Calculated properties

| crystal | space group | case | theory | computed Eg [eV] |
|---|---|---|---|---|
| In4GaP2As3 | C2 | (100) surface, 4.7 Å film | HISS | 0.00 |
| Zr₂Zn₂GaAl | P-6m2 | - | HSE06 | 0.00 |
| CaPdNiP₂ | I-4m2 | (100) surface, 6.0 Å film | HISS | 0.00 |
| Pd₂AuAg₂In₂ | C2/m | - | HSE06 | 0.00 |